HSE06 hybrid DFT predicts that C22H16N2 in No. 2 has a computed minimum direct energy gap of 3.28 eV and a computed band-gap energy (incl. SOC) of 3.05 eV.
r2SCAN meta-GGA gives La2Ag3Au in Pmm2 a plasma frequency of 4.22 eV, a root mean square (RMS) electron velocity on the Fermi surface of 4.72 ×10⁵ m/s, a λ × ρ0 of 14.3 ×10⁻¹⁶ Ω m², a smallest principal plasma frequency of 3.70 eV, a ħω_p (max) of 4.50 eV and a ρ × λ (best axis) of 12.1 ×10⁻¹⁶ Ω m².
r2SCAN meta-GGA predicts that Ca3Th2HfP6 in C2/m has a formation energy relative to the convex hull of 31 meV atom⁻¹, an E_coh per atom of 5.28 eV/atom, a ρ of 5.43 g cm⁻³ and a formation energy with SOC of -1.543 eV/atom.
r2SCAN meta-GGA predicts that Mg5RhPt4 in No. 123 has a mean Mg Bader volume of 5.0 Å^3, a mean Rh Bader volume of 24.2 Å^3 and a mean Pt Bader volume of 25.8 Å^3.
r2SCAN meta-GGA predicts that ScPdGa in No. 62 has a closest Pd–Ga contact distance of 2.53 Å and a closest Sc–Pd contact distance of 2.82 Å.
r2SCAN meta-GGA gives SrCaHf2O6 in No. 26 a Pugh ratio (K/G) of 1.71, a vl of 6.38 km s⁻¹, a sound velocity vT (shear mode) of 3.66 km s⁻¹, an average sound speed v_avg of 4.07 km s⁻¹, a Debye temperature θD of 512 K and a minimum lattice thermal conductivity of 1.4 W/mK.
r2SCAN+rVV10 shifted to the HSE06 gap predicts that CsTlGeS3 in No. 2 has a refractive index in the long-wavelength limit of 2.26, a high-frequency relative permittivity of 5.09, a n(589 nm) of 2.40, a birefringence in the long-wavelength limit of 0.185, a Δn at 589 nm of 0.224 and a constringence of 11.
r2SCAN meta-GGA gives Ti3Ni2Al3 in P-62m a reflectivity at 450 nm of 54 %, a reflectivity at 550 nm of 58 %, a reflectivity at 633 nm of 62 % and a reflectivity at 650 nm of 62 %.
r2SCAN+rVV10 shifted to the HSE06 gap gives K2Na2ZnAs2 in No. 166 a RI at 589 nm (polarization ⊥ c) of 2.55 and an index of refraction for c-polarized light (589 nm) of 3.22.
r2SCAN meta-GGA predicts that BaScPt2Ga2 in No. 164 has a PDOS(EF) of barium 5d orbitals per eV per atom of Ba of 0.39, a PDOS(EF) of scandium 3d orbitals per eV per atom of Sc of 0.67, a PDOS(EF) of platinum 5d orbitals per eV per atom of Pt of 0.21, a PDOS(EF) of gallium 4s orbitals per eV per atom of Ga of 0.029 and a PDOS(EF) of gallium 4p orbitals per eV per atom of Ga of 0.65.
r2SCAN meta-GGA predicts that PtAgSb in No. 216 has a mean Bader charge on platinum atoms of -0.76 e, a mean Bader charge on silver atoms of 0.16 e and a mean Bader charge on antimony atoms of 0.60 e.
r2SCAN+rVV10 gives C7H13NO8 in No. 4 an electric field gradient Vzz at N of 2.80 ×10²¹ V/m², an asymmetry parameter of the electric field gradient at N of 0.70, an abs(CQ) for N of 1.38 MHz and a highest nuclear quadrupole resonance frequency of nitrogen of 1.28 MHz.
r2SCAN meta-GGA gives Y3ZrP4 in No. 65 a mean Bader charge on yttrium atoms of 1.81 e, a mean Bader charge on zirconium atoms of 1.88 e and a mean Bader charge on phosphorus atoms of -1.83 e.
r2SCAN+rVV10 predicts that C9H11NO5 in No. 4 has a valence-band hole effective mass at an angle of 3° to c of 2.2 m₀, a hole effective mass along [010] of 4.5 m₀ and a hole effective mass mh* at 3° from the (100) normal of 18 m₀.
r2SCAN meta-GGA gives Cu2InF6 in No. 12 a Cu magnetic moment of 0.43 Bohr magnetons.
r2SCAN+rVV10 predicts that LiTlSnBr6 in No. 163 has a density of states effective mass for electrons of 1.3 m₀, an effective density of states for electrons at T = 300 K of 3.7e+19 cm⁻³, an energy separation to the next conduction band of 0.11 eV, a hole effective mass mh* of 0.81 m₀, a DOS effective mass m*_DOS (holes) of 1.3 m₀ and a valence-band effective DOS at 300 K of 3.8e+19 cm⁻³.
r2SCAN meta-GGA gives Cu2CoSnS4 in I-42m an electron effective mass m* of 1.80 m₀.
r2SCAN meta-GGA predicts that Nb4C2SbP in No. 187 has a K0 of 203 GPa.
r2SCAN+rVV10 predicts that Tl2NpTe3 in No. 12 has a V/N of 35 Å^3/atom.
r2SCAN meta-GGA gives TiNbAl2 in No. 119 a mean Ti Bader volume of 11.9 Å^3, a mean Nb Bader volume of 21.4 Å^3 and a mean Al Bader volume of 16.2 Å^3.
r2SCAN meta-GGA gives Ca3Au8In in No. 160 an unscreened free-electron (Drude) plasma energy of 3.55 eV, an unscreened plasma energy (minimum over polarisation directions) of 3.35 eV, a lowest bulk plasmon energy of 9.00 eV, a −Re(ε)/Im(ε) at a wavelength of 633 nm of 0.94, a solar-weighted absorptance of an optically thick sample of 31 % and a luminous transmittance T_lum for a 10 nm thin film of 37 %.
r2SCAN meta-GGA predicts that CsCl-type DyCd has an imaginary dielectric function ε2 (interband only) at 0.5 eV of 6.9, an imaginary dielectric function ε2 (interband only) at 0.75 eV of 8.7, an imaginary dielectric function ε2 (interband only) at 1 eV of 18, an imaginary dielectric function ε2 (interband only) at 1.25 eV of 22, an imaginary dielectric function ε2 (interband only) at 1.5 eV of 20 and an imaginary dielectric function ε2 (interband only) at 2 eV of 16.
r2SCAN+U gives HfV2O6 in No. 8 a hole effective mass along a direction 16° from [101] of 13 m₀ and a hole effective mass along [010] of 18 m₀.
r2SCAN meta-GGA predicts that MgAg2Zn2Ga2 in No. 12 has a closest Ag–Zn contact distance of 2.73 Å, a closest Ag–Ga contact distance of 2.74 Å and a closest Mg–Ga contact distance of 2.80 Å.
r2SCAN meta-GGA gives Ni6Ge2H in Fm-3m an enthalpy of formation of -0.2 eV/atom.
r2SCAN meta-GGA gives Fe3RhPt4 in Pmma a density of states at the Fermi level with spin-orbit coupling of 0.62 per eV per atom and an E_coh (SOC) of 5.22 eV/atom.
r2SCAN meta-GGA predicts that Ca3GaO in No. 221 has a n(Ga 4s) per atom summed over filled states of 1.6, a barycentre of the filled part of the Ga 4s band referenced to the Fermi energy of -5.61 eV, a n(Ga 4p) per atom summed over filled states of 3.6, a barycentre of the filled part of the Ga 4p band referenced to the Fermi energy of -0.92 eV, a n(O 2p) per atom summed over filled states of 5.4 and a barycentre of the filled part of the O 2p band referenced to the Fermi energy of -4.71 eV.
r2SCAN meta-GGA gives Li2PaRuO6 in No. 148 a mean Li Bader volume of 3.0 Å^3, a mean Pa Bader volume of 15.9 Å^3, a mean Ru Bader volume of 9.7 Å^3 and a mean O Bader volume of 13.8 Å^3.
r2SCAN meta-GGA gives Hf2Ga3Al3 in Pmmm an unscreened free-electron (Drude) plasma energy of 6.80 eV, an unscreened plasma energy (minimum over polarisation directions) of 6.53 eV, a lowest bulk plasmon energy of 16.18 eV, a −Re(ε)/Im(ε) at a wavelength of 633 nm of 0.35, a solar-weighted absorptance of an optically thick sample of 32 % and a luminous transmittance T_lum for a 10 nm thin film of 29 %.
r2SCAN meta-GGA predicts that LaIrPd in No. 74 has an unscreened free-electron (Drude) plasma energy of 3.46 eV, an unscreened plasma energy (minimum over polarisation directions) of 3.16 eV, a lowest bulk plasmon energy of 10.73 eV, a −Re(ε)/Im(ε) at a wavelength of 633 nm of 0.16, a solar-weighted absorptance of an optically thick sample of 41 % and a luminous transmittance T_lum for a 10 nm thin film of 21 %.
r2SCAN+rVV10 predicts that C6H6CdCl2N4 in No. 14 has a modulus of rigidity (G) of 5.7 GPa, a modulus of elasticity of 15.6 GPa, a lateral contraction ratio ν of 0.37, a ρ of 2.35 g cm⁻³, a bulk modulus B of 18.3 GPa and a universal anisotropy index A^U of 3.9.
r2SCAN meta-GGA gives Rh7Pt2 in P-31m a dNN(Rh–Rh) of 2.65 Å, a dNN(Pt–Pt) of 2.71 Å and a closest Rh–Pt contact distance of 2.71 Å.